Calculated properties

In4S4Si in Cc
functional: r2SCAN+rVV10 and r2SCAN
frequency of the most intense Raman mode: 96 cm⁻¹
area fraction of the most intense Raman line in per cent: 20
scattering efficiency of the strongest Raman-active phonon: 11000 ×10⁻⁹ per cm per sr
Raman efficiency (total): 57000 ×10⁻⁹ per cm per sr
mean optical dielectric constant: 11.22

4H-Ge, at a temperature of 600 K
functional: r2SCAN meta-GGA
lattice thermal conductivity κL: 21 W m⁻¹ K⁻¹
lattice thermal conductivity without isotope scattering: 22 W m⁻¹ K⁻¹
lattice thermal conductivity at a grain size of 100 nm: 10 W m⁻¹ K⁻¹
lattice thermal diffusivity: 12 mm²/s
volumetric specific heat at constant volume: 1.78 MJ/(m³ K)
anharmonic linewidth/frequency (heat-capacity-weighted, %): 1.0

Ba2GaSbO in P21/m, at 600 K
functional: r2SCAN+rVV10
phonon frequency below which 50% of the heat is carried for a grain size of 100 nm: 43 cm⁻¹
phonon frequency below which 90% of the heat is carried for a grain size of 100 nm: 97 cm⁻¹

Ag2Ga2S3Te in C2
functional: r2SCAN meta-GGA
stiffness matrix element C46: -3.8 GPa

tetragonal As2BaNi2
functional: r2SCAN meta-GGA
Δa/a0 in percent at a ΔV/V0 of 1%: 0.28
Δc/c (%) per 1% ΔV/V: 0.44

AsCaLaTe in R3m
functional: r2SCAN+rVV10 and r2SCAN
stiffness matrix element C11: 97.7 GPa
stiffness matrix element C12: 28.5 GPa
stiffness matrix element C13: 35.1 GPa
stiffness matrix element C33: 82.4 GPa
stiffness matrix element C44: 39.6 GPa
stiffness matrix element C14: 11.4 GPa

ErO8P2Rb3 in P-3m1, p-type carriers
functional: r2SCAN + SOC
remark: The holes are so heavy that they may hop rather than move in bands, which the calculation assumes
(PF/τ)_max (300 K): 20 ×10¹⁰ W/(m K² s)
(PF/τ)_max (600 K): 22 ×10¹⁰ W/(m K² s)
(PF/τ)_max (900 K): 21 ×10¹⁰ W/(m K² s)

F2La2OSe in P63/m, at a temperature of 300 K
functional: r2SCAN meta-GGA
median vg (heat carriers, lowest-κ direction): 1.3 km s⁻¹
median τ of heat-carrying phonons along the direction of lowest κ: 24 ps

TlH2PO3 in Pna21, electrons
functional: r2SCAN + SOC
thermopower at 300 K for a doping level of 1e+18 cm⁻³: -475 μV/K
thermopower at 300 K for a doping level of 1e+19 cm⁻³: -280 μV/K
thermopower at 300 K for a doping level of 1e+20 cm⁻³: -111 μV/K
thermopower at 300 K for a doping level of 1e+21 cm⁻³: -27 μV/K

C8H6Br2HgN4 in P21/c, n-type conduction
functional: HSE06 + SOC
thermopower at 900 K for a doping level of 1e+18 cm⁻³: -726 μV/K
thermopower at 900 K for a doping level of 1e+19 cm⁻³: -528 μV/K
thermopower at 900 K for a doping level of 1e+20 cm⁻³: -328 μV/K
thermopower at 900 K for a doping level of 1e+21 cm⁻³: -121 μV/K

tetragonal FeSe, at a temperature of 300 K
functional: r2SCAN+rVV10
median group speed of heat-carrying modes in the direction of best heat conduction: 1.6 km s⁻¹
median phonon scattering time for heat-carrying modes in the direction of best heat conduction: 14 ps

Zn(NO3)2·2H2O in P21/c, p-type carriers
functional: r2SCAN + SOC
thermopower at 900 K for a doping level of 1e+18 cm⁻³: 780 μV/K
thermopower at 900 K for a doping level of 1e+19 cm⁻³: 581 μV/K
thermopower at 900 K for a doping level of 1e+20 cm⁻³: 383 μV/K
thermopower at 900 K for a doping level of 1e+21 cm⁻³: 188 μV/K

Al2SiSe in I-42d
functional: r2SCAN meta-GGA
remark: signs depend on the cell's orientation
lattice contribution to the linear electro-optic coefficient r63: -0.04 pm/V
lattice contribution to the linear electro-optic coefficient r41: -0.30 pm/V

O9Ti2V4 in P-3c1, at a temperature of 600 K
functional: r2SCAN+U
a-axis lattice thermal conductivity: 7.1 W m⁻¹ K⁻¹
lattice thermal conductivity along [010]: 7.1 W m⁻¹ K⁻¹
κL along c: 6.5 W m⁻¹ K⁻¹

InScTe3 in Cmc21
functional: r2SCAN+rVV10
Sc phonon band center: 176 cm⁻¹
In phonon band center: 115 cm⁻¹
Te phonon band center: 98 cm⁻¹

MgS4Zn3 in Pm
functional: r2SCAN meta-GGA
average energy of the polar longitudinal-optic modes: 44 meV

Mg3O8Ta2 in C2/c
functional: HSE06 hybrid DFT
high-frequency relative permittivity: 3.30
refractive index (RI): 1.82
Δn: 0.082
R (below Eg): 0.084
αe: 16.6 Å³ per formula unit

F6GaY in Fm-3m, p-type carriers
functional: HSE06 + SOC
(PF/τ)_max (300 K): 33 ×10¹⁰ W/(m K² s)
(PF/τ)_max (600 K): 46 ×10¹⁰ W/(m K² s)
(PF/τ)_max (900 K): 49 ×10¹⁰ W/(m K² s)

LaO24Y15 in C2
functional: r2SCAN meta-GGA
maximum longitudinal piezoelectric coefficient e33*: 0.10 C/m²
maximum longitudinal piezoelectric coefficient d33*: 0.5 pC/N
maximum shear piezoelectric charge constant: 0.9 pC/N
magnitude of the hydrostatic piezoelectric strain constant: 0.4 pC/N
largest longitudinal piezoelectric voltage constant: 4.3 mV m/N
maximum thickness-mode electromechanical coupling coefficient k_t²: 0.0 %

CrFeMgO4 in P4122, at a temperature of 300 K
functional: r2SCAN+U
force from third-order IFCs as % of that from second-order IFCs at classical thermal displacements: 16
percentage contribution of four-phonon processes to the scattering of heat-carrying phonons: 2
wave-like tunneling share of κL in percent: 2

D022 Al3Nb in I4/mmm
functional: HSE06 + SOC
undoped a-axis Seebeck coefficient at 300 K: 2 μV/K
undoped a-axis Seebeck coefficient at 600 K: 20 μV/K
undoped a-axis Seebeck coefficient at 900 K: 31 μV/K
intrinsic c-axis thermopower at 300 K: -23 μV/K
intrinsic c-axis thermopower at 600 K: -14 μV/K
intrinsic c-axis thermopower at 900 K: -9 μV/K

Ba2S4Si in P21/m, at a temperature of 600 K
functional: r2SCAN+rVV10
Λ_median of heat-carrying phonons: 11 nm
median group velocity of heat-carrying phonons: 2.0 km s⁻¹
median lifetime of the phonons responsible for heat conduction: 4.6 ps

KLiN2H4S2O6 in P21
functional: r2SCAN meta-GGA
maximum longitudinal piezoelectric coefficient e33*: 0.17 C/m²
maximum longitudinal piezoelectric coefficient d33*: 5.3 pC/N
maximum shear piezoelectric charge constant: 9.1 pC/N
magnitude of the hydrostatic piezoelectric strain constant: 1.5 pC/N
largest longitudinal piezoelectric voltage constant: 119 mV m/N
maximum thickness-mode electromechanical coupling coefficient k_t²: 1.4 %

Au2Nb in P6/mmm, at a temperature of 300 K
functional: r2SCAN meta-GGA
remark: These force constants put the top of the spectrum at 198 cm⁻¹, where frozen waves give 189, so the fit is doubtful; metallic, and in good metals electrons carry most of the heat; the lattice part leaves out scattering by electrons, so may be too high
electron thermal conductivity at 300 K via the Wiedemann–Franz relation (PBEsol including spin–orbit interaction): 53 W m⁻¹ K⁻¹
a-axis lattice thermal conductivity: 5.6 W m⁻¹ K⁻¹
lattice thermal conductivity along [010]: 5.6 W m⁻¹ K⁻¹
κL along c: 24 W m⁻¹ K⁻¹